First-principles data

r2SCAN + SOC predicts that electrons in Cd4SeS3 (Pmn21) has a thermoelectric power at 900 K and a carrier density of 1e+18 cm⁻³ of -397 uV/K, a thermoelectric power at 900 K and a carrier density of 1e+19 cm⁻³ of -209 uV/K and a thermoelectric power at 900 K and a carrier density of 1e+20 cm⁻³ of -74 uV/K.

HSE06 + SOC predicts that free holes in TlCuHfSe3 (Cmcm, no. 63) has a thermoelectric power at 900 K and a carrier density of 1e+18 cm⁻³ of 594 uV/K, a thermoelectric power at 900 K and a carrier density of 1e+19 cm⁻³ of 414 uV/K, a thermoelectric power at 900 K and a carrier density of 1e+20 cm⁻³ of 221 uV/K and a thermoelectric power at 900 K and a carrier density of 1e+21 cm⁻³ of 82 uV/K.